In6PAs5 in P3m1 by MACE-MPA-0 (machine-learned potential) -> lowest optical phonon frequency at Γ (imaginary shown as negative) 26.82 cm-1
magnesium dichloride (MgCl₂) in P4₂/mnm, no. 136 by DFT (PBE) -> lowest optical phonon frequency at Γ (imaginary shown as negative) 28.35 cm-1, direction-averaged optical dielectric constant 2.971, orientationally averaged refractive index in the long-wavelength limit 1.724, extraordinary minus ordinary refractive index 0.009 [lab value: MgCl2 (R-3m): refractive index = 1.675 (at 589 nm)]
YSc3GaN5 in R3m, on the lattice of YSc3InN5 by PET-OMat-S (machine-learned potential) -> lowest optical phonon frequency at Γ (imaginary shown as negative) 28.59 cm-1
LiInPCl in R3m, no. 160, under 8 GPa by CHGNet 0.3.0+D3(BJ) (machine-learned potential) -> lowest optical phonon frequency at Γ (imaginary shown as negative) 79.81 cm-1
PbSnSTe in Pmm2, no. 25 by SevenNet-l3i5 (machine-learned potential) -> lowest optical phonon frequency at Γ (imaginary shown as negative) -40.23 cm-1
Li₂PbSn in P4/mmm, no. 123, +3% axial strain along [110] at fixed cross-section by MACE-MPA-0 (machine-learned potential) -> lowest optical phonon frequency at Γ (imaginary shown as negative) -27.38 cm-1
ordered Ga₀.₇₅Al₀.₂₅P₀.₂₅Sb₀.₇₅ in P3m1, no. 156 by SevenNet-l3i5 (machine-learned potential) -> lowest optical phonon frequency at Γ (imaginary shown as negative) 37.09 cm-1
InCuAl₂O₄ in P6̄m2, no. 187, at the lattice parameters of InCuGa₂O₄ by PET-OMAD-S (machine-learned potential) -> lowest optical phonon frequency at Γ (imaginary shown as negative) 68.19 cm-1
ordered Zr₀.₅Ti₀.₅O₂ in I4̄m2, no. 119, biaxial ε∥ = +2%, (001) plane by DFT (PBE) -> lowest optical phonon frequency at Γ (imaginary shown as negative) -232.8 cm-1, direction-averaged optical dielectric constant 5.639
Cu4ICl3 in P-43m, -1% biaxial strain in the (111) plane by MACE-MPA-0 (machine-learned potential) -> lowest optical phonon frequency at Γ (imaginary shown as negative) 40.71 cm-1
Re₂N₃F₃ in C2, no. 5 by PET-MAD-S 1.6 (machine-learned potential) -> lowest optical phonon frequency at Γ (imaginary shown as negative) 151.1 cm-1
BiAlSb2 in P-4m2 by DFT (PBEsol) -> lowest optical phonon frequency at Γ (imaginary shown as negative) 33.26 cm-1
TiSi2 in Fm-3m by SevenNet-l3i5 (machine-learned potential) -> lowest optical phonon frequency at Γ (imaginary shown as negative) 264.6 cm-1
ordered NiS₀.₅Se₀.₅ in P6̄m2, no. 187, under 1.5 GPa by DFT (PBEsol) -> lowest optical phonon frequency at Γ (imaginary shown as negative) 101.1 cm-1
K₄CdAsP in R3m, no. 160 by PET-OMat-S+D3(BJ) (machine-learned potential) -> lowest optical phonon frequency at Γ (imaginary shown as negative) 41.44 cm-1
Ge3P4 in P63/m by r2SCAN meta-GGA -> lowest optical phonon frequency at Γ (imaginary shown as negative) -188.7 cm-1
Nb₂VRe in P2/m, no. 10 by PET-OMat-S (machine-learned potential) -> lowest optical phonon frequency at Γ (imaginary shown as negative) 145.6 cm-1
zirconium mononitride (ZrN) in P6₃/mmc, no. 194, +1.6% biaxial strain parallel to (0001), zero out-of-plane strain by DFT (PBEsol) -> lowest optical phonon frequency at Γ (imaginary shown as negative) 167.8 cm-1
TiSTe in P6₃mc, no. 186 by PBE+D3(BJ) -> lowest optical phonon frequency at Γ (imaginary shown as negative) 21.05 cm-1
double perovskite Cs₂AgAsCl₆ by DFT (PBE) -> lowest optical phonon frequency at Γ (imaginary shown as negative) 44.01 cm-1, direction-averaged optical dielectric constant 4.722, orientationally averaged refractive index in the long-wavelength limit 2.173, extraordinary minus ordinary refractive index 0.000
HgZn₅S₅Te in P3m1, no. 156 by Stillinger-Weber (force field) -> lowest optical phonon frequency at Γ (imaginary shown as negative) 29.15 cm-1
GaAl₂Sb₃ in P3m1, no. 156, biaxial ε∥ = +1.6%, (101̄0) plane by DFT (PBEsol) -> lowest optical phonon frequency at Γ (imaginary shown as negative) 43.40 cm-1
B2NP in P-6m2 by vdW-DF-C09 -> lowest optical phonon frequency at Γ (imaginary shown as negative) -299.8 cm-1
low quartz (silicon dioxide), biaxial ε∥ = -1%, (0001) plane by PET-OMAD-S (machine-learned potential) -> lowest optical phonon frequency at Γ (imaginary shown as negative) 122.1 cm-1
cubic perovskite CsHgF3 in Pm-3m by DFT (PBEsol) -> lowest optical phonon frequency at Γ (imaginary shown as negative) 57.65 cm-1, direction-averaged optical dielectric constant 3.311
ordered AlAs₀.₅Sb₀.₅ in P4̄m2, no. 115, at the lattice parameters of Al₂PSb by PET-MAD-S 1.6 (machine-learned potential) -> lowest optical phonon frequency at Γ (imaginary shown as negative) 75.75 cm-1
PtHgSi in F4̄3m, no. 216 by DFT (PBEsol) -> lowest optical phonon frequency at Γ (imaginary shown as negative) 148.2 cm-1
γ-TiCu by DFT (PBEsol) -> lowest optical phonon frequency at Γ (imaginary shown as negative) 182.8 cm-1
MgAl in P4/mmm, no. 123 by r2SCAN meta-GGA -> lowest optical phonon frequency at Γ (imaginary shown as negative) 217.2 cm-1
Ag₅NS₄Cl₂ in Amm2, no. 38 by MACE-MPA-0 (machine-learned potential) -> lowest optical phonon frequency at Γ (imaginary shown as negative) 31.74 cm-1
Pb2BiVO6 in P4/mmm by MACE-MPA-0 (machine-learned potential) (remark: not the ground state) -> lowest optical phonon frequency at Γ (imaginary shown as negative) -147.8 cm-1
Ti3SiO4 in Imm2 by SevenNet-l3i5 (machine-learned potential) -> lowest optical phonon frequency at Γ (imaginary shown as negative) -258.3 cm-1